DFT results

We ran r2SCAN on Al2SnO4F2 (Pnma) and found that its mean vibrational wavenumber of the Al sublattice is 426 1/cm, its mean vibrational wavenumber of the Sn sublattice is 212 1/cm, its mean vibrational wavenumber of the O sublattice is 519 1/cm and its mean vibrational wavenumber of the F sublattice is 316 1/cm.
We ran r2SCAN on RbBe2(BO3)F2 (R32) and found that its powder SHG coefficient is 0.36 pm/V, its maximum SHG coefficient d for parallel pump and harmonic polarizations is 0.52 pm/V and its nonlinear optical Miller delta δ$_M$ is 0.229 pm/V.
We ran r2SCAN+rVV10 and r2SCAN on InSnO$_2$F (P4mm, no. 99) and found that its strongest infrared line wavenumber is 267 1/cm, its highest infrared intensity among the vibrational modes is 1217 km/mol, its combined IR intensity of all vibrational modes is 3157 km/mol and its highest polar LO phonon frequency is 646 1/cm.
When Sr$_3$Fe$_2$PdO$_9$ (P$\bar{3}$m1, no. 164) is calculated with r2SCAN+U, the nearest-neighbour Fe–O distance is 1.91 Å, the nearest-neighbour Pd–O distance is 1.98 Å and the nearest-neighbour Sr–O distance is 2.73 Å.
We ran r2SCAN on AuAlS2 (P63/mmc) (at 600 K) and found that its lattice thermal conductivity along the a axis is 6.5 W/(m K), its lattice thermal conductivity along the b axis is 6.5 W/(m K) and its c-axis lattice thermal conductivity is 11 W/(m K).
When Tl$_6$SBr$_4$ (P4/mnc, no. 128) is calculated with r2SCAN and r2SCAN+rVV10, the high-frequency dielectric constant is 6.35, the lattice contribution to the permittivity ε$_{latt}$ is 13.5, the refr. index is 2.52, the birefringence Δn is 0.125, the below-gap reflectance is 0.186 and the electronic polarizability is 53.1 Å³ per formula unit.
We ran r2SCAN on Ga$_3$Al$_2$P$_3$S$_3$ (Pmm2, no. 25) and found that its Froehlich coupling parameter of the electron polaron is 0.564, its E$_b$ (electron polaron) is 25 meV, its electron polaron mass is 0.52 m_e, its hole Fröhlich coupling constant is 1.16, its hole polaron binding energy is 54 meV and its polaron-renormalised hole mass is 1.8 m_e.
We ran r2SCAN on ScZrTaO$_6$ (P4$_2$nm, no. 102) and found that its Froehlich coupling parameter of the electron polaron is 3.17, its E$_b$ (electron polaron) is 282 meV, its electron polaron mass is 3.7 m_e, its hole Fröhlich coupling constant is 3.28, its hole polaron binding energy is 293 meV and its polaron-renormalised hole mass is 4.1 m_e.
When SbSiSe$_3$ (R$\bar{3}$, no. 148) (at 300 K) is calculated with r2SCAN+rVV10, the median free path ℓ of the phonons that carry heat is 27 nm, the thermal-conductivity-weighted median phonon group velocity is 1.9 km s⁻¹ and the median phonon lifetime (heat-carrying modes) is 15 ps.
When RbGeB3O7 (Pna21) is calculated with r2SCAN, the largest thickness-shear coupling k² is 0.9 %, the highest transverse thin-film piezoelectric coefficient e$_{31}$,f is 0.14 C/m2 and the maximum piezoelectric energy-harvesting figure of merit (FOM) is 0.4 GPa.
We ran HSE06 + SOC on GaAl$_2$Sb$_3$ (Cc, no. 9) and found that its Seebeck coefficient S of the undoped material at 900 K is -155 uV/K.
We ran r2SCAN on Bi$_2$ZrO$_5$ (Pnma, no. 62) and found that its E_above_hull is 53 meV/atom, its cohesion energy is 5.21 eV/atom, its crystallographic density D$_x$ is 9.16 g/cm³ and its formation energy with SOC is -2.034 eV/atom.
When n-type carriers in zinc telluride (P6$_4$22, no. 181) is calculated with r2SCAN + SOC (remark: The undoped crystal's own electrons and holes change the coefficient by 10 μV/K or more up to 10¹⁸ per cm³ at 900 K, and the second set's often at heavier doping and lower temperature too. Those values hang on the gap, and on giving electrons and holes the same relaxation time. r2SCAN usually makes a gap too narrow. HSE06 gives these bands a gap of 1.28 eV), the peak τ-scaled power factor σS²/τ at 600 K under the constraint abs(S) ≥ 100 μV K⁻¹ is 17 ×10¹⁰ W/(m K² s) and the peak τ-scaled power factor σS²/τ at 900 K under the constraint abs(S) ≥ 100 μV K⁻¹ is 41 ×10¹⁰ W/(m K² s).
When SrCu$_2$O$_2$ (I4$_1$/amd, no. 141) is calculated with HSE06, the high-frequency dielectric constant is 4.75, the refr. index is 2.18, the birefringence Δn is 0.044, the below-gap reflectance is 0.137 and the electronic polarizability is 9.67 Å³ per formula unit.
When Mg2Cd2Te3Se (C2) is calculated with r2SCAN and r2SCAN+rVV10 (remark: signs depend on the cell's orientation), the electro-optic coefficient r$_{63}$ is -1.73 pm/V and the electro-optic coefficient r$_{22}$ is -0.12 pm/V.
When HgAsP (P3m1, no. 156) is calculated with r2SCAN + SOC (remark: The undoped crystal's own electrons and holes change the coefficient by 10 μV/K or more up to 10¹⁹ per cm³ at 600 K and up to 10¹⁹ at 900 K, and the second set's often at heavier doping and lower temperature too. Those values, of which some even have their sign reversed, hang on the gap, and on giving electrons and holes the same relaxation time. r2SCAN usually makes a gap too narrow. HSE06 gives these bands a gap of 0.61 eV), the undoped electrical conductivity over relaxation time along the a axis at 300 K is 0.00089 ×10¹⁸ per Ω m s, the undoped electrical conductivity over relaxation time along the a axis at 600 K is 0.19 ×10¹⁸ per Ω m s, the undoped electrical conductivity over relaxation time along the a axis at 900 K is 1.4 ×10¹⁸ per Ω m s, the undoped electrical conductivity over relaxation time along the c axis at 300 K is 0.0013 ×10¹⁸ per Ω m s, the undoped electrical conductivity over relaxation time along the c axis at 600 K is 0.27 ×10¹⁸ per Ω m s and the undoped electrical conductivity over relaxation time along the c axis at 900 K is 2.1 ×10¹⁸ per Ω m s.
When CaRh6As4 (P-6m2) is calculated with r2SCAN, the ΔH$_f$ is -0.71 eV/atom.
When hole transport in LaInOSe$_2$ (P4/nmm, no. 129) is calculated with r2SCAN + SOC (remark: The undoped crystal's own electrons and holes change the coefficient by 10 μV/K or more up to 10¹⁸ per cm³ at 900 K, and the second set's often at heavier doping and lower temperature too. Those values hang on the gap, and on giving electrons and holes the same relaxation time. r2SCAN usually makes a gap too narrow. HSE06 gives these bands a gap of 1.59 eV), the (PF/τ)_max (300 K) is 4.6 ×10¹⁰ W/(m K² s), the (PF/τ)_max (600 K) is 15 ×10¹⁰ W/(m K² s) and the (PF/τ)_max (900 K) is 26 ×10¹⁰ W/(m K² s).
We ran r2SCAN on GeSi (P$\bar{6}$m2, no. 187) and found that its high-frequency dielectric constant is 12.8, its lattice contribution to the permittivity ε$_{latt}$ is 0.00, its refr. index is 3.58, its birefringence Δn is 0.175, its below-gap reflectance is 0.317 and its electronic polarizability is 8.12 Å³ per formula unit.
We ran r2SCAN+U on Hf$_2$MoO$_6$ (P$\bar{1}$, no. 2) (at 600 K) and found that its force from third-order IFCs as % of that from second-order IFCs at classical thermal displacements is 18, its percentage contribution of four-phonon processes to the scattering of heat-carrying phonons is 5 and its percent of lattice heat conduction due to interband phonon tunneling is 7.
When Ba$_2$Hf$_3$S$_8$ (C2/m, no. 12) (at 300 K) is calculated with r2SCAN+rVV10, the 50% thermal conductivity accumulation frequency is 30 1/cm and the 90% thermal conductivity accumulation frequency is 93 1/cm.
We ran HSE06 + SOC on hole transport in BaAlGeF (P4/nmm, no. 129) and found that its thermopower at 900 K for a doping level of 1e+18 cm⁻³ is 39 uV/K, its thermopower at 900 K for a doping level of 1e+19 cm⁻³ is 40 uV/K, its thermopower at 900 K for a doping level of 1e+20 cm⁻³ is 46 uV/K and its thermopower at 900 K for a doping level of 1e+21 cm⁻³ is 44 uV/K.
When Mg$_5$VO$_6$ (C2/m, no. 12) (at 300 K) is calculated with r2SCAN+U, the intragranular κ$_{lat}$ along the a axis (grain size 100 nm) is 18 W/(m K), the b-axis κ$_{ph}$ within one 100 nm crystallite is 16 W/(m K) and the lattice thermal conductivity κ$_L$ of an individual 100 nm crystallite along the c axis is 18 W/(m K).
We ran HSE06 + SOC on holes in CdIn4P4Se (R3m) and found that its peak τ-scaled power factor σS²/τ at 300 K under the constraint abs(S) ≥ 100 μV K⁻¹ is 4.7 ×10¹⁰ W/(m K² s).
When electrons in HgCdTe2 (R3m) is calculated with r2SCAN + SOC (remark: The undoped crystal's own electrons and holes change the coefficient by 10 μV/K or more up to 10¹⁸ per cm³ at 600 K and up to 10¹⁹ at 900 K, and the second set's often at heavier doping and lower temperature too. Those values hang on the gap, and on giving electrons and holes the same relaxation time. r2SCAN can close a real gap. HSE06 gives these bands a gap of 0.32 eV), the thermopower at 300 K for a doping level of 1e+18 cm⁻³ is -72 uV/K and the thermopower at 300 K for a doping level of 1e+19 cm⁻³ is -41 uV/K.
We ran r2SCAN on AlSiCN (P3m1) (at 600 K) and found that its force from third-order IFCs as % of that from second-order IFCs at classical thermal displacements is 16, its percentage contribution of four-phonon processes to the scattering of heat-carrying phonons is 4 and its percent of lattice heat conduction due to interband phonon tunneling is 0.00.
When Sn6SiO8 (P63mc) is calculated with r2SCAN, the average electronic permittivity ε$_{el}$ is 5.13.
We ran r2SCAN + SOC on n-type carriers in Hf$_2$ZrPt$_4$Sb$_4$ (I$\bar{4}$2m, no. 121) (remark: The undoped crystal's own electrons and holes change the coefficient by 10 μV/K or more up to 10¹⁸ per cm³ at 900 K, and the second set's often at heavier doping and lower temperature too. Those values hang on the gap, and on giving electrons and holes the same relaxation time. HSE06 gives these bands a gap of 1.33 eV) and found that its thermopower at 600 K for a doping level of 1e+18 cm⁻³ is -660 uV/K, its thermopower at 600 K for a doping level of 1e+19 cm⁻³ is -464 uV/K, its thermopower at 600 K for a doping level of 1e+20 cm⁻³ is -282 uV/K and its thermopower at 600 K for a doping level of 1e+21 cm⁻³ is -132 uV/K.
When AgTaTeO$_6$ (P$\bar{3}$1c, no. 163) (at 600 K) is calculated with r2SCAN, the median group velocity v$_g$ of the heat carriers in the most thermally resistive direction is 1.2 km s⁻¹ and the median τ$_{ph}$ (heat carriers, lowest-κ direction) is 2.8 ps.
When trigonal BiPtSbO6 (P-31c) is calculated with r2SCAN, the vibrational free energy at 50 K is 66 meV/atom, the vibrational free energy at 100 K is 64 meV/atom, the vibrational free energy at 200 K is 54 meV/atom, the vibrational free energy at 298 K is 36 meV/atom, the vibrational free energy at 600 K is -53 meV/atom and the vibrational free energy at 1000 K is -227 meV/atom.
We ran r2SCAN on Y$_3$RuO$_6$ (R$\bar{3}$, no. 148) and found that its rms vibrational amplitude of yttrium along a single axis at T = 0 K is 0.034 Å, its rms vibrational amplitude of ruthenium along a single axis at T = 0 K is 0.029 Å and its rms vibrational amplitude of oxygen along a single axis at T = 0 K is 0.055 Å.
We ran r2SCAN on AgCrTiS$_4$ (I2$_1$2$_1$2$_1$, no. 24) (at 300 K) and found that its median free path ℓ of the phonons that carry heat is 24 nm, its thermal-conductivity-weighted median phonon group velocity is 2.2 km s⁻¹ and its median phonon lifetime (heat-carrying modes) is 10 ps.